First-principles data

According to GGA-PBEsol, a neutral O-site vacancy in tetragonal lanthanum oxyfluoride (24-atom cell) has a mean outward shift of the defect site's first shell of neighbours of 0.030 Å and a largest shift of a host atom of 0.035 Å.
According to optB88-vdW, the (1 1 0) TiTaSi₄ surface (space group F222) (8.3 Å film) (remark: doubtful: it includes the strain energy of another functional's geometry) has a surface energy of 2.46 J/m2.
At the GGA-PBEsol level, MnFe₂NiB₂ (space group Fmm2) shows a density of states within about 0.4 eV of the Fermi level of 0.732 states/eV per atom, a spin polarisation near the Fermi level of 7.04 % and a largest spin moment on one atom of 1.939 μB.
At the GGA-PBE level, TaNb2C3 (space group Immm) shows a volume of 11.3 Å³/atom.
At the HSE06@PBE level, W2S3Se (space group Cm) shows a calculated band gap of 1.33 eV.
According to GGA-PBE, TaWCN (space group Cm) has a density of 15.04 g/cm³, a mean distance to the nearest neighbour of 2.204 Å, a lattice constant a of 5.892 Å, a lattice constant b of 5.741 Å, a lattice constant c of 5.889 Å and a β of the conventional cell of 119.9 °.
At the GGA-PBE level, the (11-20) surface of MgZn4S4Se (space group R3m) (3.9 Å film) shows a surface energy of 0.28 J/m2.
At the MACE-MPA-0 (machine-learned potential) level, ZrHf3O8 (space group Cmmm) shows a volume of 12.9 Å³/atom.
According to PET-OMAD-S (machine-learned potential), AuCuSn₂ (space group P3̄m1) has a bulk modulus of 85 GPa.
According to GGA-PBE, Co2NiAl (space group I4/mmm) has a net magnetic moment of 0.73 μB/atom.
According to GGA-PBEsol, the (0 1 0) InAl₃As₄ surface (space group Cm) (8.2 Å film) has a mean distance to the nearest neighbour of 2.453 Å, a distance between the film's outermost nuclei of 6.827 Å and a shortest distance between two atoms of 2.409 Å.
At the GGA-PBEsol level, SiGe (space group P3̄m1) shows a calculated widest gap near the Fermi level of 0.447 eV and a calculated gap between filled and empty levels of 0.447 eV. As measured, Si0.5Ge0.5 (alloy, amorphous) has an optical gap of 1.45 eV (film, hydrogenated a-Si,Ge:H, about 50 at.% Ge, glow discharge, Tauc plot).